Calculated properties

crystal  symmetry  case  functional  remark  result
intermetallic NbIn  I4/mmm  Tl dopant on an In site (Tl_In), 1 in 12  r2SCAN+SOC  doubtful: it includes the strain energy of another functional's geometry  substitution energy E_sub 0.5 eV
intermetallic Mg2Hf2Ti  I4/mmm  neutral Hf monovacancy (V_Hf), 25-atom cell  PBEsol+DMFT  -  long-time d-shell moment in the paramagnet (maximum over sites) 0.126 μB; max. d-shell μ_inst 1.633 μB
PbSnSe2  R3m  sheet, 3 layers  HSE06 hybrid DFT  doubtful  work function 5.6 eV
cobalt thallium indium oxide (Co3TlInO8)  Cm  -  OFR2  doubtful: it includes the strain energy of another functional's geometry  ΔH_mix relative to Co3In2O8 (C2/m) and Co3Tl2O8 (C2/m) 5.145 meV per atom
tungsten nickel silicide (WNiSi)  Pnma  -  SevenNet-l3i5 (machine-learned potential)  -  heat of formation -0.4 eV atom⁻¹
intermetallic Ti2Ga  I4/mmm  Zr dopant on a Ti site (Zr_Ti), 1 in 18  r2SCAN+SOC  -  density of states within about 0.4 eV of the Fermi energy 0.662 states/eV per atom
intermetallic AgAl4  C2/m  Si dopant on an Al site (Si_Al), 1 in 24  r2SCAN+rVV10+SOC  -  density of states within about 0.4 eV of the Fermi energy 0.341 states/eV per atom
BaAg2AlSe4  I222  neutral Ag-on-Al antisite, 32-atom cell, from the pure elements  SCAN+rVV10  doubtful: it includes the strain energy of another functional's geometry  formation energy 3.8 eV
SiSe2  P-4m2  ultrathin sheet, 3 layers  r2SCAN+D3(BJ)  -  energy of cleavage 0.3 J/m^2
Rh4Co  C2/m  (100) surface, 11.4 Å film  DFT (PBEsol)  -  magnetic moment 0.4 μ_B/atom
zirconium titanium nitride (Zr4TiN5)  I4/m  (110) facet, 20.1 Å film  DFT (PBEsol)  -  density of states within about 0.2 eV of the Fermi energy 0.406 states/eV per atom
GaAl4N2P3  I-4m2  -  r2SCAN+D3(BJ)  -  heat of formation -0.8 eV atom⁻¹
Chevrel phase CaMo6S8  -  P dopant on a S site (P_S) (next to 1 Ca and 3 Mo), 1 in 16  r2SCAN meta-GGA  -  density of states within about 0.4 eV of the Fermi energy 0.504 states/eV per atom
zirconium titanium nitride (ZrTiN)  C2/m  neutral interstitial N (N_i), 36-atom cell, from the pure elements  r2SCAN meta-GGA  -  formation energy -3.8 eV
Zr8OsRu  P-1  -  BEEF-vdW  -  density of states within about 0.4 eV of the Fermi energy 1.111 states/eV per atom; ΔH_mix relative to Zr4Ru (I4/m) and Zr4Os (I4/m) -0.892 meV per atom
tin germanide (Sn5Ge9)  Imm2  -  HSE06 hybrid DFT  -  density of states within about 0.4 eV of the Fermi energy 0.048 states/eV per atom
Zr3TiN4  Cmmm  neutral N vacancy (next to 1 Ti and 5 Zr), 32-atom cell  r2SCAN meta-GGA  -  density of states within about 0.4 eV of the Fermi energy 0.368 states/eV per atom
CoPt4  I4/mmm  Fe substituting for Co, 1 in 5  r2SCAN meta-GGA  -  length of lattice vector a 2.727 Å; c 19.62 Å; average bond length at the dopant site (12 nearest neighbors) 2.672 Å; relative change in volume per atom 0.415 %
Al2B2P3Sb(11-20) surface  R3m  9.1 Å film  r2SCAN meta-GGA  -  EA 4.6 eV
titanium tungsten germanide (Ti2WGe2)  P4/mbm  Zr dopant on a Ti site (Zr_Ti), 1 in 12  DFT (PBEsol)  -  density of states within about 0.4 eV of the Fermi energy 0.440 states/eV per atom
intermetallic Pd2NiAu(10-10) surface  R-3m  4.8 Å film  r2SCAN meta-GGA  -  work function 5.1 eV
Ba2MnB2O6  C2/m  -  PET-OMat-S (machine-learned potential)  not the ground state; without LO-TO splitting  highest optical phonon frequency at Γ 1177 1/cm
NaO  P63/mmc  neutral Cu interstitial, 32-atom cell, O-rich  MS-B86bl  doubtful: it includes the strain energy of another functional's geometry  formation energy 2.7 eV
Zn2PBr  I-42d  Si dopant on a P site (Si_P), 1 in 10  r2SCAN+D3(BJ)  -  total spin moment ms of the cell 1 μB; maximum local spin moment 0.163 μB